First-principles data

| Formula | Symmetry | Case | Functional | Result |
|---|---|---|---|---|
| TaCu<sub>2</sub>Al | P4/mmm | at the lattice parameters of TaRh<sub>2</sub>Al | PET-OMat-S (machine-learned potential) | lowest zone-center optical phonon frequency (negative if imaginary) 121.1 cm^-1 |
| ordered W<sub>1.5</sub>Mo<sub>1.5</sub>AlC<sub>2</sub> | P-3m1 | - | r²SCAN | density ρ 10.48 g/cm3; avg. NN distance r<sub>NN</sub> 2.230 angstrom; lattice parameter a 3.049 angstrom; lattice parameter c 18.54 angstrom; average first-shell bond length around the W site 2.143 angstrom |
| CsLi<sub>2</sub>BiBr<sub>6</sub> | R-3 | (10-10) biaxial strain, ε = -1% | PBEsol | lowest zone-center optical phonon frequency (negative if imaginary) 31.76 cm^-1; ε<sub>∞</sub> (isotropic average) 3.374; long-wavelength index of refraction (isotropic average) 1.837 |
| Ca<sub>2</sub>SnSe<sub>3</sub> | P-3m1 | - | r²SCAN | V/N 27 Å^3/atom |
| AlB<sub>6</sub>N<sub>4</sub>P<sub>3</sub> | R3m | (0001) biaxial strain, ε = +1.5% | r²SCAN | lowest zone-center optical phonon frequency (negative if imaginary) 107.9 cm^-1 |
| TaRu<sub>2</sub>Ge | Fm-3m | - | HSE06 | V/N 14 Å^3/atom |
| InGaScAsS<sub>3</sub> | Cm | - | PET-MAD-S 1.6 (machine-learned potential) | bulk modulus 30 GPa |
| Ti<sub>2</sub>Ta<sub>4</sub>CN<sub>5</sub> | P3m1 | - | HSE06 | near-Fermi-level density of states (DOS, window half-width ≈ 0.4 eV) 0.201 states/eV per atom; spin polarization ratio near the Fermi energy 26.44 %; largest local spin magnetic moment μ<sub>spin</sub> 0.583 Bohr magnetons |